Simulation summary

Formula; Space group; Case; Method; Result
Cd2HgSe3; Cc; free holes; HSE06 + SOC; "900 K Seebeck coefficient when doped to 1e+18 carriers per cubic centimeter 529 μV/K; 900 K Seebeck coefficient when doped to 1e+19 carriers per cubic centimeter 459 μV/K; 900 K Seebeck coefficient when doped to 1e+20 carriers per cubic centimeter 269 μV/K; 900 K Seebeck coefficient when doped to 1e+21 carriers per cubic centimeter 116 μV/K"
IrN2; P21/c; -; r2SCAN meta-GGA; "temperature coefficient of the valence band edge at room temperature (fixed lattice) 0.08 meV/K; shift of the valence band top due to zero-point vibrations in a fixed cell 64 meV; VBM renormalization at room temperature without thermal expansion 75 meV"
Ba2GaAsO; P21/m; -; r2SCAN+rVV10; "phonon free energy F_ph(50 K) 27 meV atom⁻¹; phonon free energy F_ph(100 K) 22 meV atom⁻¹; phonon free energy F_ph(200 K) -3 meV atom⁻¹; phonon free energy F_ph(298 K) -38 meV atom⁻¹; phonon free energy F_ph(600 K) -189 meV atom⁻¹; phonon free energy F_ph(1000 K) -449 meV atom⁻¹"
TaCu3TeS3; R3m; -; r2SCAN meta-GGA; "powder d_eff 11.6 pm/V; d_max for E(2ω) ∥ E(ω) 13.2 pm/V; Miller's rule coefficient Δ 0.069 pm/V"
YCuS2; Pnma; electrons; r2SCAN + SOC; "300 K Seebeck coefficient when doped to 1e+18 carriers per cubic centimeter -612 μV/K; 300 K Seebeck coefficient when doped to 1e+19 carriers per cubic centimeter -414 μV/K; 300 K Seebeck coefficient when doped to 1e+20 carriers per cubic centimeter -219 μV/K; 300 K Seebeck coefficient when doped to 1e+21 carriers per cubic centimeter -60 μV/K"
C2HK5N4; P4/ncc; -; r2SCAN+rVV10; "rms thermal displacement of H atoms parallel to c at 298 K 0.178 angstrom; 298 K rms displacement ⟨u_⊥c²⟩^(1/2) of hydrogen atoms 0.196 angstrom"
Hf2CaSrO6; Pmc21; -; HSE06 hybrid DFT; "ion-clamped dielectric constant 3.87; index of refraction (n) 1.97; birefringence 0.008; electronic zero-frequency reflectivity R(0) 0.106; α_e 15.4 Å³ per formula unit"
GaInCa2S5; Cmc21; -; r2SCAN meta-GGA; "elastic tensor component C44 27.0 GPa; elastic tensor component C55 33.6 GPa; elastic tensor component C66 28.7 GPa"